a-SiO2 with an OH site density of 4.1 sites/nm², dicobalt hexacarbonyl tert-butylacetylene adsorbed, in-plane cell area 1.45 nm² / HSE06-D3(BJ)//r2SCAN+rVV10 (remark: not checked against measurements; one patch of a glass that a learned potential made; the slab has a lower form) / molecular adsorption energy (negative if bound) -1.17 eV